Simulation summary

PBE gives a (11-20)-oriented surface of Al4PBi2Sb (No. 156) (4.3 Å film) an electron affinity of 3.59 eV.
vdW-DF-cx gives the (11-20) surface of Ga3Al2As4Sb (R3m) (8.2 Å film) (remark: doubtful: it includes the strain energy of another functional's geometry) a surface energy per unit area of 0.73 J m⁻².
PBE gives a neutral I monovacancy in KO4I (No. 88) (24-atom cell) a mean outward NN displacement Δr around the defect of -0.475 Å and a maximum displacement of a host atom from its unrelaxed position of 1.346 Å.
RPBE predicts that a (010)-oriented surface of ditantalum pentoxide (No. 65) (6.5 Å film) (remark: doubtful: it includes the strain energy of another functional's geometry) has a surface energy per unit area of 0.35 J m⁻².
HSE06@PBE predicts that a neutral Te monovacancy (next to 3 Ge and 3 Sb) in GeSb2Se2Te2 (No. 160) (28-atom cell) has a calculated maximum gap around the Fermi energy of 0.500 eV and a calculated gap between the highest occupied and lowest unoccupied levels of 0.500 eV.
r2SCAN gives a neutral F interstitial in InScZnO4 (No. 160) (28-atom cell) a maximum displacement of a host atom from its unrelaxed position of 0.292 Å.
AM05 gives TiSi3C4 (No. 156) an average electron effective mass of 1.02 m0.
PBE predicts that a (0001)-oriented surface of dhcp aluminium (No. 194) (16.5 Å film) has an electronic density of states near the Fermi level (within about 0.2 eV) of 0.427 states/eV per atom.